Calculated properties

- amorphous indium gallium zinc oxide with an atomic ratio of In:Ga:Zn = 1:2:1, O atom (bonded to 2 Ga and 1 Zn at 1.81 to 2.02 Å), pristine structure from quench run 4: LAK on r2SCAN geometries (remark: such values missed their lab check; a learned potential made the glass) ¹⁷O quadrupolar coupling constant C_Q 5.24 MHz
- a-InGaZnO4, O atom (bonded to 2 In, 1 Ga and 1 Zn; 3.13 Å from the defect) at an O vacancy (charge +2; the missing O was bonded to 2 In and 1 Ga; nearest metals Ga at 2.4 Å, In at 2.5 Å, In at 2.5 Å, Ga at 3.0 Å and Zn at 3.1 Å): HSE06 on r2SCAN geometries (remark: such values missed their lab check; a learned potential made the glass) ¹⁷O quadrupolar coupling constant C_Q -3.68 MHz
- amorphous In-Ga-Zn oxide (In:Ga:Zn = 2:1:1), O atom (bonded to 3 In; 3.71 Å from the defect) at interstitial H (charge +1; as a hydroxyl; nearest metals Ga at 2.5 Å, Zn at 2.6 Å, In at 2.7 Å, Zn at 2.8 Å and In at 3.0 Å): LAK on r2SCAN geometries (remark: such values missed their lab check; a learned potential made the glass; includes a lasting rearrangement of the glass) ¹⁷O quadrupolar coupling constant C_Q 4.04 MHz
- amorphous In-Ga-Zn oxide (In:Ga:Zn = 4:2:3), O atom (bonded to 1 Ga and 3 Zn; 2.98 Å from the defect) at interstitial H (charge -1; as H on metal; nearest metals Zn at 1.7 Å, In at 2.0 Å, Zn at 2.4 Å, Ga at 3.2 Å and In at 3.2 Å): LAK on r2SCAN geometries (remark: such values missed their lab check; a learned potential made the glass; usually not the lowest form at this charge) ¹⁷O quadrupolar coupling constant C_Q -1.49 MHz
- amorphous In-Ga-Zn oxide (In:Ga:Zn = 2:3:1), O atom (bonded to 1 In, 1 Ga and 1 Zn at 1.86 to 2.04 Å), defect-free, quenched sample 2: LAK on r2SCAN geometries (remark: such values missed their lab check; a learned potential made the glass) ¹⁷O quadrupolar coupling constant C_Q 4.47 MHz
- amorphous In-Ga-O with In:Ga = 1:2, O atom (bonded to 1 In and 2 Ga at 1.80 to 2.13 Å), pristine structure from quench run 2: r2SCAN with semicore states (remark: such values missed their lab check; a learned potential made the glass) ¹⁷O quadrupolar coupling constant C_Q 5.95 MHz
- amorphous indium gallium zinc oxide with an atomic ratio of In:Ga:Zn = 1:3:2, O atom (bonded to 1 In, 1 Ga and 1 Zn at 1.92 to 2.05 Å), pristine structure from quench run 7: r2SCAN with semicore states (remark: such values missed their lab check; a learned potential made the glass) ¹⁷O quadrupolar coupling constant C_Q -3.93 MHz
- amorphous indium gallium zinc oxide with an atomic ratio of In:Ga:Zn = 5:1:6, O atom (bonded to 1 In and 3 Zn at 1.93 to 2.17 Å), pristine structure from quench run 3: r2SCAN with semicore states (remark: such values missed their lab check; a learned potential made the glass) ¹⁷O quadrupolar coupling constant C_Q -2.05 MHz
- amorphous In-Zn-O with In:Zn = 1:1, O atom (bonded to 2 In and 2 Zn at 1.94 to 2.18 Å) (the lower in coupling of 2 such), pristine structure from quench run 2: HSE06 on r2SCAN geometries (remark: such values missed their lab check; a learned potential made the glass) ¹⁷O quadrupolar coupling constant C_Q -4.31 MHz
- amorphous Ga-Zn oxide (Ga:Zn = 1:1), O atom (bonded to 1 Ga and 3 Zn; 2.98 Å from the defect) at an O vacancy holding one H (charge +1; as H on metal; the missing O was bonded to 3 Ga; nearest metals Ga at 1.7 Å, Ga at 2.0 Å, Ga at 2.7 Å, Zn at 3.2 Å and Zn at 3.2 Å): LAK on r2SCAN geometries (remark: such values missed their lab check; a learned potential made the glass) ¹⁷O quadrupolar coupling constant C_Q 2.30 MHz
- a-In2O3, O atom (bonded to 4 In; 2.68 Å from the defect) at interstitial H (charge -1; as H on metal; nearest metals In at 1.8 Å, In at 1.9 Å, In at 3.2 Å, In at 3.3 Å and In at 3.4 Å): HSE06 on r2SCAN geometries (remark: such values missed their lab check; a learned potential made the glass; usually not the lowest form at this charge; includes a lasting rearrangement of the glass; the sign means little, as η is near 1) ¹⁷O quadrupolar coupling constant C_Q 1.77 MHz
- amorphous indium gallium zinc oxide with an atomic ratio of In:Ga:Zn = 1:1:4, O atom (bonded to 2 In and 1 Zn; to 2 In and 2 Zn without the defect; 2.98 Å from the defect) at an O vacancy (charge 0; the missing O was bonded to 1 In and 3 Zn; nearest metals Zn at 1.5 Å, Zn at 1.7 Å, Zn at 1.8 Å, In at 2.3 Å and Zn at 3.3 Å): HSE06 on r2SCAN geometries (remark: such values missed their lab check; a learned potential made the glass) ¹⁷O quadrupolar coupling constant C_Q -3.14 MHz
- amorphous In-Ga-O with In:Ga = 1:1, O atom (bonded to 3 Ga; 3.11 Å from the defect) at an O vacancy holding two H (charge +2; as one H on metal and a hydroxyl; the missing O was bonded to 1 In and 2 Ga; nearest metals In at 2.0 Å, Ga at 2.2 Å, Ga at 2.2 Å, Ga at 3.2 Å and In at 3.3 Å): HSE06 on r2SCAN geometries (remark: such values missed their lab check; a learned potential made the glass; the structure isn't a minimum in HSE06) ¹⁷O quadrupolar coupling constant C_Q 4.46 MHz
- amorphous In-Zn oxide (In:Zn = 1:2), O atom (of a hydroxyl; neighbours In at 2.11 Å (which has 4 O), In at 2.18 Å (6 O); H at 0.992 Å; 0.99 Å from the defect) at an O vacancy holding two H (charge +2; as one H on metal and a hydroxyl; the missing O was bonded to 2 In and 2 Zn; nearest metals Zn at 1.9 Å, In at 2.0 Å, In at 2.3 Å, Zn at 3.0 Å and Zn at 3.5 Å): LAK on r2SCAN geometries (remark: such values missed their lab check; a learned potential made the glass; the sign means little, as η is near 1) ¹⁷O quadrupolar coupling constant C_Q 5.52 MHz, quadrupole asymmetry parameter η 0.97
- amorphous In-Ga-Zn oxide (In:Ga:Zn = 4:1:1), O atom (bonded to 4 In at 2.13 to 2.28 Å) (the lower in coupling of 2 such), defect-free, quenched sample 2: r2SCAN with semicore states (remark: such values missed their lab check; a learned potential made the glass) ¹⁷O quadrupolar coupling constant C_Q -1.76 MHz
- amorphous indium gallium zinc oxide with an atomic ratio of In:Ga:Zn = 1:1:2, O atom (bonded to 1 In, 1 Ga and 1 Zn at 1.81 to 2.06 Å), pristine structure from quench run 1: DFT-r2SCAN (remark: such values missed their lab check; a learned potential made the glass; the sign means little, as η is near 1) ¹⁷O quadrupolar coupling constant C_Q -4.77 MHz, quadrupole asymmetry parameter η 0.99